Computed values

1. ditantalum carbide (space group P-3m1, #164), hydrogen interstitial (H_i), minimum-energy configuration, H uptake from H2 gas: PBEsol on rescaled r2SCAN geometries (remark: not checked against measurements) solution energy without ZPE correction -0.48 eV, solution energy including r2SCAN zero-point energy -0.44 eV